DFT results

With PET-OMat-S (machine-learned potential), we obtain for tetragonal Ba$_2$SnTiO$_6$ [P4/mmm] ([100], [001] shear strain component = +3%) an E$_{strain}$ of 3.960 meV atom⁻¹ and a σ$_{shear}$ of 3.042 GPa. Calculations on trigonal ordered AlSe$_{0.5}$S$_{0.5}$ [P3m1] (ε$_{biax}$ = +1.5% in the (0001) plane) with PET-OMAD-S+D3(BJ) (machine-learned potential) yield an E$_{strain}$ of 3.493 meV atom⁻¹ and a mean biaxial stress (tension positive) of 1.670 GPa. With PET-OMAD-S (machine-learned potential), we obtain for orthorhombic ordered Hf$_{0.4}$Ti$_{0.6}$N [Immm] (ε$_{biax}$ = -1.5% in the (010) plane) an E$_{strain}$ of 9.231 meV atom⁻¹ and a mean biaxial stress (tension positive) of -10.08 GPa. With EAM (force field), we obtain for orthorhombic PtNi$_2$Al$_3$ [Fmm2] (under uniaxial strain of +2.4% in the [100] direction, other dimensions fixed) an E$_{strain}$ of 3.794 meV atom⁻¹ and a uniaxial stress (+ tensile, − compressive) of 3.257 GPa. With PET-MAD-S 1.6 (machine-learned potential), we obtain for a freestanding sheet of ordered MoSe$_{0.5}$S$_{1.5}$ (uniaxially strained by -1.2% along a shortest lattice vector) an E$_{strain}$ of 1.619 meV atom⁻¹ and a uniaxial stress (tension positive) of -1.456 N/m. With PET-MAD-S 1.6 (machine-learned potential), we obtain for rhombohedral Ca$_3$BN$_2$Br$_3$ [R32] (+3% biaxial strain in (0001), no Poisson relaxation) an E$_{strain}$ of 6.765 meV atom⁻¹ and a mean biaxial stress (tension positive) of 1.349 GPa. With MACE-MPA-0 (machine-learned potential), we obtain for 19H-SiC [P3m1] (+4.5% uniaxial strain along [0001]) an E$_{strain}$ of 32.61 meV atom⁻¹ and a uniaxial stress (+ tensile, − compressive) of 21.22 GPa. With PET-MAD-S 1.6 (machine-learned potential), we obtain for rhombohedral ordered Mg$_{0.4}$Zn$_{0.6}$O [R3m] (ε$_{biax}$ = -2.25% in the (11$\bar{2}$0) plane) an E$_{strain}$ of 8.343 meV atom⁻¹ and a mean biaxial stress (tension positive) of -4.886 GPa. Calculations on MgZn5O6 [P-4m2] (-0.75% uniaxial strain along [100]) with PET-OMAD-S (machine-learned potential) yield an E$_{strain}$ of 0.247 meV atom⁻¹ and a uniaxial stress (+ tensile, − compressive) of -0.883 GPa. With PET-OMat-S (machine-learned potential), we obtain for Zn5S4Se [I-4m2] (+2.4% biaxial strain in the (001) plane) an E$_{strain}$ of 6.178 meV atom⁻¹ and a mean biaxial stress (tension positive) of 1.925 GPa. Calculations on rhombohedral Sb$_2$SeTe$_2$ [R3m] (uniaxial strain ∥ [1$\bar{1}$00]: -0.5%) with PBE+D3(BJ) yield an E$_{strain}$ of 0.140 meV atom⁻¹ and a uniaxial stress (+ tensile, − compressive) of -0.249 GPa. With RPBE, we obtain for tetragonal ordered Al$_{0.75}$In$_{0.25}$ [I4/mmm] (ε$_{biax}$ = -2% in the (001) plane) (remark: doubtful: the k-mesh, or the interpolation on it, may be too coarse) an E$_{strain}$ of 2.169 meV atom⁻¹ and a mean biaxial stress (tension positive) of -0.379 GPa. With MACE-MPA-0 (machine-learned potential), we obtain for Li2MnF6 [P-31c] (+3% uniaxial strain along [0001]) an E$_{strain}$ of 1.822 meV atom⁻¹ and a uniaxial stress (+ tensile, − compressive) of 1.719 GPa. Calculations on Zn2NiO3 [P-3m1] (-2% biaxial strain in the (0001) plane) with PET-OMat-S (machine-learned potential) yield an E$_{strain}$ of 7.852 meV atom⁻¹ and a mean biaxial stress (tension positive) of -6.490 GPa. With r²SCAN, we obtain for HfTiC2 [R-3m] (-1.5% biaxial strain in the (0001) plane) (remark: doubtful) an E$_{strain}$ of 9.374 meV atom⁻¹. With GGA-PBE, we obtain for trigonal In$_2$GaN$_2$As [P3m1] (uniaxial strain ∥ [0001]: -2%) an E$_{strain}$ of 3.256 meV atom⁻¹ and a uniaxial stress (+ tensile, − compressive) of -2.724 GPa.